DFT results

Si-terminated MoSi2(10-11) slab (hexagonal bulk structure) with H2O adsorbed | detailed balance with unit sticking on optB88-vdW//rev-vdW-DF2 (remark: the same calculation in rev-vdW-DF2 missed its lab check on binding energies) | log10 of the desorption rate constant in s⁻¹ (200 °C): 12.1 | log10 of the desorption rate constant in s⁻¹ (300 °C): 12.7 | log10 of the desorption rate constant in s⁻¹ (400 °C): 13.0
CH3F* on Ru(0001) | detailed balance with unit sticking on rev-vdW-DF2 (remark: this method missed its lab check on binding energies) | log10 of the desorption rate constant in s⁻¹ (200 °C): 12.1 | log10 of the desorption rate constant in s⁻¹ (300 °C): 12.4 | log10 of the desorption rate constant in s⁻¹ (400 °C): 12.6
MoOBr4 adsorbed on Mo(321) | detailed balance with unit sticking on RPBE//rev-vdW-DF2 (remark: the same calculation in rev-vdW-DF2 missed its lab check on binding energies; some starts fell apart, so it may be short-lived) | log10 of the desorption rate constant in s⁻¹ (200 °C): -29.2 | log10 of the desorption rate constant in s⁻¹ (300 °C): -21.1 | log10 of the desorption rate constant in s⁻¹ (400 °C): -15.4
surface-bound TiF3 on silicon-terminated C54-TiSi2(111) | detailed balance with unit sticking on optB88-vdW//rev-vdW-DF2 (remark: the same calculation in rev-vdW-DF2 missed its lab check on binding energies) | log10 of the desorption rate constant in s⁻¹ (200 °C): -1.8 | log10 of the desorption rate constant in s⁻¹ (300 °C): 1.4 | log10 of the desorption rate constant in s⁻¹ (400 °C): 3.5
SiH3N(C(CH3)(NCH3))(CH3) adsorbed on Ni/Si-terminated NiSi(010) (axes b < a < c) | detailed balance with unit sticking on r2SCAN+rVV10//rev-vdW-DF2 (remark: the same calculation in rev-vdW-DF2 missed its lab check on binding energies) | log10 of the desorption rate constant in s⁻¹ (200 °C): -5.7 | log10 of the desorption rate constant in s⁻¹ (300 °C): -1.2 | log10 of the desorption rate constant in s⁻¹ (400 °C): 2.0